DFT results

formula & symmetry & case & functional & remark & result \\
\hline
Mg3Pt & P63cm & r2SCAN structure & r2SCAN + SOC & - & product of bulk resistivity and electron mean free path for current along a, with constant mean free path 15.2 ×10⁻¹⁶ Ω m²; resistivity–mean free path product for transport along c, constant-λ approximation 17.8 ×10⁻¹⁶ Ω m²; ρλ (constant λ, from direction-averaged σ) 16.0 ×10⁻¹⁶ Ω m² \\
wurtzite AlN with Ca on 8.33% of the cation sites and Hf on 8.33% of the cation sites & - & (0001) film at +1% biaxial strain, one quasi-random Al40Ca4Hf4N48 cell, uniform polarization reversal through the layered hexagonal structure & r2SCAN+rVV10 & - & average relative displacement of anions and cations on polarization reversal 1.094 Å; effective charge of an anion over its travel -3.03 e \\
baddeleyite-type hafnia & - & Nb–Ca defect pair (Nb_Hf–Ca_Hf), charge 0, spin 1/2, about C1 symmetry, nucleus: Hf with 7 O at 2.04 to 2.25 Å, 3.79 Å from the atom with the most spin & DD-PBE0 on HSE06 geometries & this charge is never the stable one; the isotropic part lacks core polarization & ¹⁷⁷Hf isotropic hyperfine parameter a_iso -3.15 MHz; axial part (A∥ − A_iso)/2 of the ¹⁷⁷Hf hyperfine tensor 0.05 MHz \\
a single Na adatom on Ge(100)-(2×1), with one H on each dimer atom & - & - & transition-state theory on PBEsol with r2SCAN+rVV10's prefactor & the same calculation in r2SCAN+rVV10 missed its lab check on barriers; it lies within the top layers, so is no ordinary adatom & adatom hop rate per path along the second-easiest diffusion direction at 25 °C 4.4e+06 s⁻¹; adatom hop rate per path along the second-easiest diffusion direction at 100 °C 5.3e+07 s⁻¹; adatom hop rate per path along the second-easiest diffusion direction at 250 °C 9e+08 s⁻¹; adatom hop rate per path along the second-easiest diffusion direction at 400 °C 4.3e+09 s⁻¹ \\